{"formula": "IrPt5", "sg": "Cmmm", "xc": "r²SCAN", "mean net atomic charge of Ir from Bader analysis [e]": 0.17, "mean net atomic charge of Pt from Bader analysis [e]": -0.03}
{"formula": "Ag6O7Si2", "sg": "P2/c", "xc": "r²SCAN", "mean net atomic charge of Ag from Bader analysis [e]": 0.61, "mean net atomic charge of Si from Bader analysis [e]": 3.30, "mean net atomic charge of O from Bader analysis [e]": -1.47}
{"formula": "TlPdH2Cl8", "sg": "P-1", "xc": "r2SCAN+rVV10", "mean net atomic charge of Tl from Bader analysis [e]": 1.37, "mean net atomic charge of Pd from Bader analysis [e]": 0.96, "mean net atomic charge of H from Bader analysis [e]": 0.41, "mean net atomic charge of Cl from Bader analysis [e]": -0.40}
{"formula": "CaO11P4", "sg": "Cmce", "xc": "r²SCAN", "mean net atomic charge of Ca from Bader analysis [e]": 1.71, "mean net atomic charge of P from Bader analysis [e]": 3.87, "mean net atomic charge of O from Bader analysis [e]": -1.56}
{"formula": "MnO3Ti", "sg": "Cmcm", "xc": "r2SCAN+U", "mean net atomic charge of Mn from Bader analysis [e]": 1.56, "mean net atomic charge of Ti from Bader analysis [e]": 2.29, "mean net atomic charge of O from Bader analysis [e]": -1.28}
{"formula": "Ag4BaIn4", "sg": "P4_2/nmc", "xc": "r²SCAN", "mean net atomic charge of Ba from Bader analysis [e]": 1.33, "mean net atomic charge of Ag from Bader analysis [e]": -0.49, "mean net atomic charge of In from Bader analysis [e]": 0.15}
{"formula": "Ca3Ir4Si4", "sg": "Immm", "xc": "r²SCAN", "mean net atomic charge of Ca from Bader analysis [e]": 1.43, "mean net atomic charge of Ir from Bader analysis [e]": -1.81, "mean net atomic charge of Si from Bader analysis [e]": 0.73}
{"formula": "PdSc2Si3", "sg": "Cm", "xc": "r²SCAN", "mean net atomic charge of Sc from Bader analysis [e]": 1.51, "mean net atomic charge of Pd from Bader analysis [e]": -1.28, "mean net atomic charge of Si from Bader analysis [e]": -0.58}
{"formula": "Y2Ir4Ge3Si", "sg": "P-4m2", "xc": "r²SCAN", "mean net atomic charge of Y from Bader analysis [e]": 1.83, "mean net atomic charge of Ir from Bader analysis [e]": -1.39, "mean net atomic charge of Ge from Bader analysis [e]": 0.31, "mean net atomic charge of Si from Bader analysis [e]": 0.96}
{"formula": "CrMo5Ta6", "sg": "Immm", "xc": "r²SCAN", "mean net atomic charge of Ta from Bader analysis [e]": 0.53, "mean net atomic charge of Mo from Bader analysis [e]": -0.63, "mean net atomic charge of Cr from Bader analysis [e]": -0.04}
{"formula": "AlCaF6Fr", "sg": "Imma", "xc": "r²SCAN", "mean net atomic charge of Fr from Bader analysis [e]": 0.95, "mean net atomic charge of Ca from Bader analysis [e]": 1.69, "mean net atomic charge of Al from Bader analysis [e]": 2.64, "mean net atomic charge of F from Bader analysis [e]": -0.88}
{"formula": "C26H22Cl2IrN6", "sg": "P-1", "xc": "r2SCAN+rVV10", "mean net atomic charge of Ir from Bader analysis [e]": 1.39, "mean net atomic charge of C from Bader analysis [e]": 0.09, "mean net atomic charge of N from Bader analysis [e]": -0.82, "mean net atomic charge of H from Bader analysis [e]": 0.10, "mean net atomic charge of Cl from Bader analysis [e]": -0.54}
{"formula": "K2Np2O7Sr", "sg": "I4/mmm", "xc": "r2SCAN+U", "mean net atomic charge of K from Bader analysis [e]": 0.86, "mean net atomic charge of Sr from Bader analysis [e]": 1.66, "mean net atomic charge of Np from Bader analysis [e]": 2.66, "mean net atomic charge of O from Bader analysis [e]": -1.24}
{"formula": "C4NbZr3", "sg": "Cmmm", "xc": "r²SCAN", "mean net atomic charge of Zr from Bader analysis [e]": 1.99, "mean net atomic charge of Nb from Bader analysis [e]": 1.90, "mean net atomic charge of C from Bader analysis [e]": -1.97}
{"formula": "CuOPTh", "sg": "P4/nmm", "xc": "r²SCAN", "mean net atomic charge of Th from Bader analysis [e]": 2.43, "mean net atomic charge of Cu from Bader analysis [e]": 0.19, "mean net atomic charge of P from Bader analysis [e]": -1.26, "mean net atomic charge of O from Bader analysis [e]": -1.37}
{"formula": "ErNaSe2", "sg": "R-3m", "xc": "r²SCAN", "mean net atomic charge of Na from Bader analysis [e]": 0.86, "mean net atomic charge of Er from Bader analysis [e]": 1.91, "mean net atomic charge of Se from Bader analysis [e]": -1.39}